Calculated properties

Task: estimate the rev-vdW-DF2 result for Mo(CO)₆(g) → Mo(s) + 6 CO(g) (remark: this method missed its lab check, putting depositions too far uphill).
Answer: electronic reaction energy 5.08 eV, reaction free energy with each gas at 1 bar (200 °C) 1.32 eV, reaction free energy with each gas at 1 bar (300 °C) 0.61 eV and reaction free energy with each gas at 1 bar (400 °C) -0.10 eV